First-principles data

HSE06 run on Cu5Ge [R32], +0.8% biaxial strain in the (0001) plane finished: lowest Γ-point phonon frequency excluding acoustic modes (imaginary reported as negative) = 97.82 cm-1
r²SCAN run on MgFePt₂ [P4/mmm] finished: lattice parameter a = 2.853 Å, unit-cell parameter c = 7.234 Å, theoretical density = 13.27 g/cm3, average nearest-neighbor distance = 2.682 Å, min. Mg–1NN distance = 2.765 Å, largest Mg–ligand distance in the first coordination shell = 2.853 Å
evGW@r2SCAN run on ZnS [P3m1], (0001)-plane biaxial strain: +1.6% finished: calculated minimum direct energy gap = 3.799 eV [observed: unstrained ZnS (zincblende, F-43m): band gap 3.54 eV (300 K, direct)]
SevenNet-l3i5 (machine-learned potential) run on AgCu [I4₁/amd] finished: lowest Γ-point phonon frequency excluding acoustic modes (imaginary reported as negative) = 105.5 cm-1
rVV10 run on C₄F₁₂P₂ [P-1], external pressure of 1.5 GPa finished: volume = 12.2 A^3/atom
PBEsol run on Cd3Mg5S6Se2 [P3m1] (remark: without LO-TO splitting) finished: maximum zone-center phonon frequency (no LO-TO splitting) = 397 cm-1
r²SCAN run on SrCuH₃ [Cmc2₁], external pressure of 10 GPa finished: lowest Γ-point phonon frequency excluding acoustic modes (imaginary reported as negative) = 117.1 cm-1, average high-frequency dielectric constant = 6.171, isotropically averaged refractive index n(λ → ∞) = 2.484
optB86b-vdW run on TiVNi₂Si₄ [P4/mmm] (remark: doubtful: it includes the strain energy of another functional's geometry) finished: E_f = -0.42 eV per atom
HSE06 run on Si3GeSn2 [P3m1], -2.25% biaxial strain in the (0001) plane finished: calculated minimum direct energy gap = 0.697 eV, E(ε) − E(0) = 13.40 meV per atom, mean biaxial stress (tension positive) = -4.033 GPa
PET-OMAD-S (machine-learned potential) run on NaN3 [R-3m] finished: volume = 14.6 A^3/atom
r2SCAN+D3(BJ) run on Hf₂PtSe₃STe₂ [Cm], (001)-plane biaxial strain: +2% finished: lattice parameter a = 19.39 Å, unit-cell parameter b = 3.871 Å, unit-cell parameter c = 6.219 Å, theoretical density = 7.661 g/cm3, average nearest-neighbor distance = 2.591 Å, min. Te–1NN distance = 2.690 Å
MACE-MPA-0+D3(BJ) (machine-learned potential) run on KZnP [P-6m2] finished: E_f = -0.44 eV per atom
PBEsol run on Na₂SrGeCl₆ [R3] finished: bulk modulus B = 26 GPa
PBEsol run on Ca₄MgAg [P4/mmm] finished: ρ(300 K) = 14.2 μΩ·cm
HISS run on Ce3AlN [Pm-3m] (remark: doubtful) finished: volume = 25.4 A^3/atom
PBEsol run on HgZnSe₂ [R3m] finished: lowest Γ-point phonon frequency excluding acoustic modes (imaginary reported as negative) = 31.03 cm-1, isotropic average of the lattice thermal conductivity tensor at 300 K = 1.946 W/mK, lattice thermal conductivity perpendicular to the c axis at 300 K = 2.236 W/mK, average lattice thermal conductivity of the isotopically pure crystal at 300 K = 1.965 W/mK